| Formula | System | Functional | Remark | Result |
|---|---|---|---|---|
| 3-atom Ag cluster on the Ru(0001) surface | lowest heaped or upright form | r2SCAN+rVV10 | the program warned about an electronic state; the heaped form may be barely stable, or a saddle | shortest Ag-Ag bond length in the cluster 2.66 Å; distance to the nearest surface Ru atom 2.73 Å; qB(cluster) 0.01 e; net spin magnetization of the cluster by Hirshfeld partitioning 0.0 μB; binding energy of the cluster to the surface, relative to the free cluster in the same frozen geometry (positive if bound) 5.06 eV |
| Ag_4 adsorbed on O-for-N substituted TiN(111) (the next N layer fully replaced by O) | lowest heaped or upright form | r2SCAN+rVV10 | an idealized termination | shortest Ag-Ag bond length in the cluster 2.68 Å; distance to the nearest surface O atom 2.27 Å; qB(cluster) 1.39 e; net spin magnetization of the cluster by Hirshfeld partitioning 0.0 μB; binding energy of the cluster to the surface, relative to the free cluster in the same frozen geometry (positive if bound) 3.52 eV |
| a 5-atom Ag cluster on Si(100)-(2×1), with one H on each dimer atom | lowest heaped or upright form | r2SCAN+rVV10 | - | shortest Ag-Ag bond length in the cluster 2.62 Å; distance to the nearest surface H atom 1.98 Å; qB(cluster) 0.10 e; net spin magnetization of the cluster by Hirshfeld partitioning 0.2 μB; binding energy of the cluster to the surface, relative to the free cluster in the same frozen geometry (positive if bound) 3.02 eV |
| a 3-atom Ag cluster on θ-TaN(0001), with a full layer of NH in the places of the next N | lowest flat-lying form | DFT-PBEsol | an idealized termination | shortest Ag-Ag bond length in the cluster 2.59 Å; distance to the nearest surface H atom 2.38 Å; qB(cluster) -0.35 e; net spin magnetization of the cluster by Hirshfeld partitioning 0.0 μB; binding energy of the cluster to the surface, relative to the free cluster in the same frozen geometry (positive if bound) 0.99 eV |